First-principles data

DFT (PBEsol) gives a single Al adatom at an A step (with a square microfacet) of Zn(0001) (remark: the same calculation in r2SCAN+rVV10 missed its lab check on metal adatoms; the adatom is metastable, as it's lower once it enters or rearranges the surface) a step-foot adsorption energy, E_ads = E(slab+atom) − E(slab) − E(atom) of -3.328 eV.
DFT (PBEsol) predicts that a single Hf adatom at an A step (with a square microfacet) of Rh(111) (remark: the same calculation in r2SCAN+rVV10 missed its lab check on metal adatoms) has a step-foot adsorption energy, E_ads = E(slab+atom) − E(slab) − E(atom) of -9.415 eV.
RPBE predicts that Mo adatom at a close-packed Al(100) step (remark: the same calculation in r2SCAN+rVV10 missed its lab check on metal adatoms; a lower site may have been missed; the adatom is metastable, as it's lower once it enters or rearranges the surface; functionals disagree on its spin) has a step-foot adsorption energy, E_ads = E(slab+atom) − E(slab) − E(atom) of -3.831 eV.
RPBE gives one adsorbed ruthenium atom at a step with a triangular microfacet (B type) on the (111) surface of silver (remark: the same calculation in r2SCAN+rVV10 missed its lab check on metal adatoms; the adatom is metastable, as it's lower once it enters or rearranges the surface) a step-foot adsorption energy, E_ads = E(slab+atom) − E(slab) − E(atom) of -2.760 eV.
RPBE predicts that a single Pt adatom at a type-A step edge (square microfacet) of Ni(111) (remark: the same calculation in r2SCAN+rVV10 missed its lab check on metal adatoms) has a step-foot adsorption energy, E_ads = E(slab+atom) − E(slab) − E(atom) of -5.027 eV.
RPBE gives Au adatom at a close-packed Ir(100) step (remark: the same calculation in r2SCAN+rVV10 missed its lab check on metal adatoms) a step-foot adsorption energy, E_ads = E(slab+atom) − E(slab) − E(atom) of -3.008 eV.
RPBE gives a single Zn adatom at an A step (with a square microfacet) of Pd(111) (remark: the same calculation in r2SCAN+rVV10 missed its lab check on metal adatoms; the slab's magnetism may be an artefact) a step-foot adsorption energy, E_ads = E(slab+atom) − E(slab) − E(atom) of -1.996 eV.
DFT (PBEsol) predicts that Ni adatom at a close-packed V(110) step (remark: the same calculation in r2SCAN+rVV10 missed its lab check on metal adatoms; the adatom is metastable, as it's lower once it enters or rearranges the surface) has a step-foot adsorption energy, E_ads = E(slab+atom) − E(slab) − E(atom) of -5.925 eV.
RPBE gives Pt adatom at a close-packed Ta(110) step (remark: the same calculation in r2SCAN+rVV10 missed its lab check on metal adatoms) a step-foot adsorption energy, E_ads = E(slab+atom) − E(slab) − E(atom) of -6.788 eV.
r2SCAN+rVV10 gives a single Sn adatom at a type-A step edge (square microfacet) of Hf(0001) (remark: this method missed its lab check on metal adatoms; the program warned about an electronic state; the slab's magnetism may be an artefact) a step-foot adsorption energy, E_ads = E(slab+atom) − E(slab) − E(atom) of -5.098 eV.
r2SCAN+rVV10 gives a single Fe adatom at a type-A step edge (square microfacet) of Re(0001) (remark: this method missed its lab check on metal adatoms) a step-foot adsorption energy, E_ads = E(slab+atom) − E(slab) − E(atom) of -5.125 eV.
r2SCAN+rVV10 gives a single Mg adatom at an A step (with a square microfacet) of Ti(0001) (remark: this method missed its lab check on metal adatoms) a step-foot adsorption energy, E_ads = E(slab+atom) − E(slab) − E(atom) of -2.400 eV.